Within r2SCAN+rVV10, TlNiGaF6 (P312) is found to have a highest spin magnetic moment among all atomic sites of 1.756 Bohr magnetons.
A (110)-oriented film of PtNiAl₂ (thickness of about 8 Å, with substitution of the outermost Al by Fe) was studied in HSEsol, where its highest spin magnetic moment among all atomic sites equals 3.608 Bohr magnetons.
Within SCAN+rVV10, rhombohedral MgMn₂F₆ (R3̄) is found to have a highest spin magnetic moment among all atomic sites of 4.608 Bohr magnetons.
Within HISS, rhombohedral ZnReF₆(112̄0) surface (R3̄) (slab thickness = 10.3 Å) is found to have a highest spin magnetic moment among all atomic sites of 1.826 Bohr magnetons.
Within LAK, Sc2V2O7 (C2/m) is found to have a highest spin magnetic moment among all atomic sites of 1.040 Bohr magnetons.
rhombohedral RuTlF₆(112̄0) surface (R3̄m) (slab thickness = 7.7 Å) was studied in HSE, where its highest spin magnetic moment among all atomic sites equals 1.869 Bohr magnetons.
Within HSE, monoclinic BaVAs₂O₈ (C2/m) is found to have a highest spin magnetic moment among all atomic sites of 0.855 Bohr magnetons.
Within r2SCAN+rVV10, monoclinic InCrGaF₆ (C2) is found to have a highest spin magnetic moment among all atomic sites of 3.333 Bohr magnetons.